At the LDA level, ZrNbCN (110) (space group P4/mmm) (4.5 Å film) shows a density of states within about 0.2 eV of the Fermi level of 0.446 states/eV per atom.
At the SCAN level, a (110) surface slab of GaSb (about 11 Å thick, with Bi for the outermost Sb) shows an ionization energy of 4.31 eV.
According to LDA, NiCoSi$_4$ (space group R$\bar{3}$m) has a density of states within about 0.4 eV of the Fermi level of 0.184 states/eV per atom.
At the PET-OMat-S (machine-learned potential) level, Ti$_4$CN$_3$ (space group C2/m) shows an energy of formation of -1.58 eV/atom.
According to r2SCAN+D3(BJ), a neutral N vacancy in willemite-II Si3N4 (space group I-43d) (28-atom cell) has a calculated widest gap near the Fermi level of 2.119 eV and a calculated gap between filled and empty levels of 0.000 eV. Measurements on undoped Si3N4 (amorphous) find a band gap of 5.0 eV (298 K).
According to MACE-MPA-0 (machine-learned potential), the O$_\text{i}$[0] defect in HfCaAs$_2$ (space group R$\bar{3}$m) (under -0.5% of biaxial strain in the (0001) plane ({111} on the underlying cubic axes), 28-atom cell, from the pure elements) has a defect formation energy of -2.48 eV.
At the SevenNet-l3i5 (machine-learned potential) level, SnMgAs$_2$ (space group R3m) shows an elastic constant C44 of 10.77 GPa.
At the r2SCAN level, a neutral C vacancy in NbWCN (space group Pmm2) (32-atom cell) shows a density of states within about 0.4 eV of the Fermi level of 0.203 states/eV per atom.
At the PET-OMat-S (machine-learned potential) level, Ag$_2$Mg (space group Fd$\bar{3}$m) shows a Poisson's ratio (Hill average) of 0.377, a longitudinal speed of sound in a polycrystal of 3.639 km/s, a transverse speed of sound in a polycrystal of 1.617 km/s and an elastic Debye temperature of 200.5 K.
At the PBE+D3(BJ) level, a 2D form of ordered InSe$_{0.5}$S$_{0.5}$ (space group R3m) (3 layers) shows a mean distance to the nearest neighbour of 2.598 Å, a height between the outermost atoms of 21.61 Å and a mean spacing of the layers of 8.169 Å.
At the PBE level, the (001) surface of Ta2NbC3 (space group I4/mmm) (20.2 Å film) shows a work function of 3.76 eV.
According to PBEsol, PdAgLiH$_2$ (space group Cmcm) (remark: doubtful: it includes the strain energy of another functional's geometry) has an energy of formation of -0.20 eV/atom.
At the r2SCAN+D3(BJ) level, CuCa$_2$O$_2$Br$_2$ (space group I4/mmm) shows an energy of formation of -2.26 eV/atom.
At the PBEsol level, Co$_3$Fe$_3$O$_8$ (space group R$\bar{3}$m) shows a density of states within about 0.4 eV of the Fermi level of 0.679 states/eV per atom, a spin polarisation near the Fermi level of -79.53 % and a largest spin moment on one atom of 3.387 μB.
According to PBE, the Rb$_\text{Cs}$ defect in ordered Cs$_{0.25}$K$_{0.75}$Cl (space group C2/m) (1 in 4) has a lattice constant a of 15.32 Å, a lattice constant b of 4.608 Å, a lattice constant c of 8.020 Å, a mean distance from the doped site to its 6 nearest neighbours of 3.321 Å and a change in volume per atom of -1.133 %.
According to PBEsol, Ge$_2$Si$_3$C$_3$Sn$_2$ (space group R3m) has a density of states within about 0.4 eV of the Fermi level of 0.096 states/eV per atom.